{"compound": "normal O site near the interface of an amorphous HfO₂ film on amorphous InGa₃Zn₂O₈", "system": "2.5 Å into the amorphous InGa3Zn2O8 from interface 1, total charge +1, reaction: O-H → H on another O, sought towards the channel's middle", "method": "DFT (r2SCAN)", "remark": "one path at one site in one model; not checked against measurements", "activation barrier in the forward direction [eV]": 0.36, "reverse energy barrier [eV]": 1.39, "ΔE = E_final − E_initial [eV]": -1.03}
{"compound": "4H-SiC(0001), with one H on each top Si atom", "system": "reaction Si-H* + MoO2Cl2 → Si-(MoO2Cl2·H)*, 0.98 nm² cell", "method": "ωB97M-V//r2SCAN+rVV10", "remark": "not checked against measurements; on the hexagonally stacked one of this polytype's two terraces", "energy of the adsorbed products relative to the separated reactants [eV]": -0.90}
{"compound": "amorphous InGaZnO_x (In/Ga/Zn molar ratio 3/1/2)", "system": "O atom (bonded to 1 Ga and 2 Zn; 3.28 Å from the defect) at an O vacancy (charge +2; the missing O was bonded to 1 In and 2 Zn; nearest metals Zn at 2.2 Å, In at 2.6 Å, Zn at 2.9 Å, Zn at 3.2 Å and In at 3.2 Å)", "method": "DFT (r2SCAN)", "remark": "not checked against measurements; a learned potential made the glass; without the cell's charged background, about 0.2 eV higher per unit of positive charge; with the core hole its sign may differ", "O 1s BE shift (initial state only) vs. mean O BE of the defect-free film [eV]": 0.04, "ΔE_B(O 1s, initial state) with respect to the same site in the defect-free cell [eV]": 0.20}
{"compound": "amorphous SiO₂ surface bearing 4.1 OH per square nanometre", "system": "etch step (*O)SiF3 + HCl(g) → *OH + SiClF3(g) (HCl breaking the last Si-O back bond; once the site has reacted with 2 HF), bonded neighbors of one Si in the initial state: F (1.57 Å), F (1.57 Å), F (1.57 Å), O (1.59 Å), lateral cell area 1.45 nm²", "method": "r2SCAN+rVV10", "remark": "not checked against measurements; a better way to the gas may need less; one patch of a glass that a learned potential made; one site of one small amorphous model; the surface is metastable, as it has a lower form", "energy change on desorption of the gaseous product [eV]": 0.38}
{"compound": "a 5-atom Ir cluster on Cu(111)", "system": "unreacted with the surface", "method": "DFT (PBEsol)", "remark": "the same calculation in r2SCAN+rVV10 missed its lab check; a larger cell may hold a lower, longer shape", "energy of the heaped or upright form less the flat-lying form [eV]": 0.69}
{"compound": "aqueous [VO3(OH)]²⁻", "system": "tetrahedral, singlet", "method": "ωB97M-V/SMD//B3LYP-D4 with 12 explicit outer waters", "average total IAO charge on the outer-sphere water molecules [e]": -0.56}
{"compound": "monoclinic gallium oxide", "system": "vacancy–nitrogen defect pair (VO–NO), charge +2, spin 1/2, on the O site with 4 Ga at a mean 2.01 Å and the O site with 3 Ga at a mean 1.87 Å, about C1 symmetry, nucleus: Ga with 3 O at 1.84 to 1.87 Å and 1 N at 1.89 Å, 1.89 Å from the atom with the most spin", "method": "PBEsol on HSE06 geometries", "⁶⁹Ga quadrupole coupling constant [MHz]": 13.3, "Voronoi atomic spin population ρ [electrons]": 0.001}
{"compound": "the gas-phase reaction Al(acac)Cl2 → Al(acac)Cl + Cl", "system": "acac: acetylacetonate", "method": "a collision-limit estimate on r2SCAN-D4//PBE0-D3(BJ) with Lindemann falloff", "remark": "not checked against measurements", "lg(k_upper / s⁻¹) at 300 °C, 100 Pa of N₂": -30.0}